Simulation summary

the reactant complex of the gas-phase ligand exchange WOF4 + AlCl3 → WOClF3 + AlCl2F (singlet) was studied in ωB97X-D3(BJ), where its r_Al–F (bond formed during the reaction) equals 3.66 Å and its Mayer bond order of the Al–F bond formed in the reaction equals 0.00.